With r2SCAN+U shifted to the HSE06 gap, we obtain for Fe3O2F2 in #51 a theoretical absorption edge offset above E_g of 0.90 eV, a threshold energy for direct absorption of 10 per micrometer of 4.57 eV, an absorption coefficient at 589 nm from direct transitions of 0.00 per μm and a theoretical maximum power conversion efficiency of a 0.5 μm thick solar cell from direct absorption of 7.6 %. Calculations on NaNbF5 in #15 with r2SCAN shifted to the HSE06 gap yield a theoretical absorption edge offset above E_g of 0.00 eV, a threshold energy for direct absorption of 10 per micrometer of 2.21 eV, an absorption coefficient at 589 nm from direct transitions of 0.00 per μm and a theoretical maximum power conversion efficiency of a 0.5 μm thick solar cell from direct absorption of 14.9 %. Calculations on Rb4La3PuSe8 in #166 with r2SCAN+rVV10 shifted to the HSE06 gap yield a theoretical absorption edge offset above E_g of 0.30 eV, a threshold energy for direct absorption of 10 per micrometer of 3.82 eV, an absorption coefficient at 589 nm from direct transitions of 0.00 per μm and a theoretical maximum power conversion efficiency of a 0.5 μm thick solar cell from direct absorption of 4.4 %. Calculations on Ra2PoSe2 in #139 with r2SCAN shifted to the HSE06 gap with spin–orbit coupling yield a theoretical absorption edge offset above E_g of 0.61 eV, a threshold energy for direct absorption of 10 per micrometer of 2.77 eV, an absorption coefficient at 589 nm from direct transitions of 0.91 per μm and a theoretical maximum power conversion efficiency of a 0.5 μm thick solar cell from direct absorption of 14.2 %.